Computed values

solid Ca(C14H23)2(thf) (C14H23 has SMILES CC(C)c1cc(C(C)C)c(C(C)C)[cH-]1), molecular crystal, SG C2/c, 2 f.u./primitive cell, hypothetical packing modeled on the Sr analog; r2SCAN+rVV10//rev-vdW-DF2 (remark: the same calculation in rev-vdW-DF2 missed its lab check on differences between like compounds); enthalpy of sublimation at 298 K: 175.5 kJ/mol
solid Os(C7H10)(C6H6) (C7H10 has SMILES CC1=CCCC=C1), molecular crystal, space group P212121, Z = 4 per primitive cell, hypothetical packing taken from the Ru analogue; r2SCAN+rVV10//rev-vdW-DF2 (remark: the same calculation in rev-vdW-DF2 missed its lab check on differences between like compounds); enthalpy of sublimation at 298 K: 102.4 kJ/mol